DFT results

Q: What does RPBE//rev-vdW-DF2 give for the reaction Ru(acac)3* + H* → Ru(acac)2* + Hacac* on Ru(10-15) (Hacac: acetylacetone (enol), acac: acetylacetonate) (remark: a lower path, on which other bonds change too, may exist; the barrier may be far too high, as the path may not begin at the reactant's lowest pose; only an estimate, as no saddle converged)?
A: The activation barrier from reactants adsorbed at infinite separation is 2.12 eV.

Task: estimate the rev-vdW-DF2 result for the reaction Mo(Cp)* + H* → Mo* + CpH* on Mo(110) (remark: this method missed its lab check; the saddle is only one stage's, and another may be higher; the barrier may be far too high, as the path may not begin at the reactant's lowest pose; DFT didn't follow the whole path).
Answer: activation barrier from reactants adsorbed at infinite separation 0.87 eV